| Crystal | System | Functional | Remark | Core-level N 1s binding-energy shift (relative to N bonded to H, C and N in gaseous benzotriazole) [eV] |
|---|---|---|---|---|
| dehydrated a-SiO2 surface carrying free OH groups (1.4 per nm²) alongside strained, exposed Si atoms | N atom (bonded to H, N and C) of intact adsorbed benzotriazole, θ = 0.69 nm⁻² | PBEsol ΔSCF on r2SCAN+rVV10 geometries | not checked against measurements; one small patch, and a learned potential made the glass; the surface is metastable, as it has a lower form; less sure, as electrons probably drifted into a level that the hole pulls down | 1.70 |